Calculated properties

Li2MgH4 [Cmmm] (temperature: 600, bands: hse06, carriers: holes, doping: 21) was studied in AMSET (r2SCAN's bands fitted to HSE06's, with spin-orbit coupling), where its rate at which polar phonons scatter holes in the pure crystal at 600 K equals 263.1 per ps and its Seebeck coefficient with 10²¹ holes per cm³ at 600 K by AMSET equals 169 μV/K.